Simulation summary

* RbKAuAs (Ama2), (110) surface plane, thickness t = 12.1 Å: LDA (remark: doubtful: it includes the strain energy of another functional's geometry) γ<sub>surf</sub> 0.60 J m⁻²
* TiIrCoGe (I-4m2), (100) surface plane, thickness t = 3.8 Å: SevenNet-l3i5 (machine-learned potential) γ<sub>surf</sub> 1.63 J m⁻²
* CaLaNi4Ge2 (P-6m2), (11-20) surface, 4.1 Å film: HSE06 (remark: doubtful: it includes the strain energy of another functional's geometry) γ<sub>surf</sub> 1.31 J m⁻²
* MgCd<sub>3</sub>S<sub>2</sub>Se<sub>2</sub> (R3m), (11-20) surface plane, thickness t = 4.2 Å: r²SCAN+D3(BJ)-ATM (remark: doubtful: it includes the strain energy of another functional's geometry) γ<sub>surf</sub> 0.46 J m⁻²
* Ta<sub>8</sub>Sn (I4/mmm), (100) surface plane, thickness t = 4.9 Å: PET-MAD-S 1.6 (machine-learned potential) γ<sub>surf</sub> 3.12 J m⁻²
* Au2Cu (Pnma), (010) surface, 4.0 Å film: EAM (force field) γ<sub>surf</sub> 1.54 J m⁻²
* NiPt (I41/amd), (001) surface, 7.6 Å film: HSE06 (remark: doubtful: it includes the strain energy of another functional's geometry) γ<sub>surf</sub> 1.75 J m⁻²
* Rb<sub>2</sub>PtTe<sub>2</sub> (Immm), (100) surface plane, thickness t = 10.0 Å: r²SCAN γ<sub>surf</sub> 0.70 J m⁻²
* TiIrCoAl (P4mm), (110) surface, 10.6 Å film: MACE-MPA-0 (machine-learned potential) γ<sub>surf</sub> 1.79 J m⁻²
* In<sub>2</sub>Al<sub>2</sub>N<sub>3</sub>P (P3m1), (11-20) surface plane, thickness t = 6.8 Å: PBEsol γ<sub>surf</sub> 0.59 J m⁻²
* Ga<sub>3</sub>NPSb (P3m1), (11-20) surface plane, thickness t = 7.5 Å: LDA (remark: doubtful: it includes the strain energy of another functional's geometry) γ<sub>surf</sub> 0.32 J m⁻²
* Sc<sub>2</sub>Pd<sub>2</sub>Sn (P4/mbm), (100) surface plane, thickness t = 11.2 Å: r²SCAN+SOC (remark: doubtful: it includes the strain energy of another functional's geometry) γ<sub>surf</sub> 1.44 J m⁻²
* MgYAu<sub>2</sub>Zn<sub>2</sub> (P-3m1), (11-20) surface plane, thickness t = 8.9 Å: PBEsol γ<sub>surf</sub> 1.26 J m⁻²
* CrRu<sub>2</sub>Zn (P4/mmm), (110) surface plane, thickness t = 6.1 Å: HISS (remark: doubtful: it includes the strain energy of another functional's geometry) γ<sub>surf</sub> 3.03 J m⁻²
* Rh<sub>8</sub>Al (I4/mmm), (110) surface plane, thickness t = 22.7 Å: vdW-DF2 (remark: doubtful: it includes the strain energy of another functional's geometry) γ<sub>surf</sub> 1.48 J m⁻²
* Ba2MgS2I2 (I4/mmm), (100) surface, 9.9 Å film: PBEsol γ<sub>surf</sub> 0.42 J m⁻²
* Sc4RuPd3 (P4/mmm), (110) surface, 4.5 Å film: PBEsol γ<sub>surf</sub> 1.51 J m⁻²
* AgSbS (Pnma), (100) surface plane, thickness t = 6.2 Å: r²SCAN γ<sub>surf</sub> 0.27 J m⁻²
* YNiSn (P-62m), (10-10) surface plane, thickness t = 6.2 Å: PET-OMat-S (machine-learned potential) γ<sub>surf</sub> 1.22 J m⁻²
* ordered Ta<sub>0.5</sub>Nb<sub>0.5</sub>W<sub>2</sub> (P-3m1), (11-20) surface plane, thickness t = 9.0 Å: HSE06 (remark: doubtful: it includes the strain energy of another functional's geometry) γ<sub>surf</sub> 3.33 J m⁻²
* fcc neptunium dihydride, (111) surface plane, thickness t = 14.8 Å: CHGNet 0.3.0 (machine-learned potential) (remark: not the ground state) γ<sub>surf</sub> 0.63 J m⁻²
* FeBi2F8 (C2/m), (010) surface, 3.7 Å film: r²SCAN γ<sub>surf</sub> 0.38 J m⁻²
* Cs<sub>2</sub>SrZn<sub>2</sub>Se<sub>4</sub> (C2/m), (010) surface plane, thickness t = 4.2 Å: HSE06 γ<sub>surf</sub> 0.34 J m⁻²
* Tl4InBr5 (I4/m), (100) surface, 15.5 Å film: r²SCAN γ<sub>surf</sub> 0.12 J m⁻²